Simulation summary

## Ga2SSe [R3m, No. 160], atomically thin sheet, 2 layers
PBE results
remark: doubtful
ionization energy: 5.18 eV

## caesium iodide (CsI) [Fm-3m, No. 225], neutral vacancy on the I sublattice (V_I), 32-atom cell, Cs-rich
PBE results
remark: doubtful: it includes the strain energy of another functional's geometry
formation energy: 0.36 eV

## double perovskite Ba2CaMoO6
PBEsol results
formation energy: -2.75 eV/atom

## MnFeNi2 intermetallic [Pmmm, No. 47]
PBE results
density of states within about 0.2 eV of the Fermi level: 0.860 states/eV per atom
spin polarisation near the Fermi level: -49.67 %
largest spin moment on one atom: 3.332 μB

## 2H-carborundum (11-20) [P63mc, No. 186], 7.7 Å film, hydrogen-capped
HSE06@PBE results
electron affinity: 1.70 eV

## Sr4Bi2O [I4/mmm], (100) surface, 12.6 Å film
PBE results
surface energy: 0.70 J/m2

## BiSbSe2Te [R3m, No. 160], atomically thin sheet, 1 layer
PBE+D3(BJ) results
mean electron effective mass: 0.10 m_e

## rutile ruthenia (001), 6.2 Å film
PBE results
density of states within about 0.2 eV of the Fermi level: 0.585 states/eV per atom

## SnSiC2 [P3m1], neutral Sn-on-Si antisite (site 3 of 3), 36-atom cell, from the pure elements
MS2 results
remark: doubtful: it includes the strain energy of another functional's geometry
formation energy: 1.34 eV

## wurtzite GaP [P63mc], (11-20) surface, 7.7 Å film
MACE-MPA-0 (machine-learned potential) results
surface energy: 0.66 J/m2
expt.: GaP (F-43m): surface energy 0.94 J/m² ((110) face, fracture energy, fracture experiments)

## NbMoCr2N2 [P4mm], (110) surface, 6.4 Å film
LDA results
remark: doubtful
density of states within about 0.2 eV of the Fermi level: 0.799 states/eV per atom

## MnP-type palladium monogermanide [Pnma, No. 62], Al-for-Ge substitution (Al_Ge), 1 in 16
MACE-MPA-0 (machine-learned potential) results
substitution energy: -0.69 eV